Crystal & Space group & Theory & Result & measured \\
\hline
Sc3Cu4Si4 & Immm & r2SCAN & DOS at EF 0.20 per eV per atom & - \\
Fr2Pb2Ge2O7 & P-3m1 & r²SCAN shifted to the HSE06 gap & ordinary refractive index at 589 nm 1.95; index of refraction along c at a wavelength of 589 nm 1.90 & - \\
Li3Sc2VO6 & P-1 & r²SCAN+U & theoretical Eg^dir 1.57 eV & - \\
SrO2 & Immm & r2SCAN & E_f -2.08 eV/atom & SrO2 (I4/mmm): formation enthalpy -633.4 kJ/mol, or -2.188 eV/atom (298 K) \\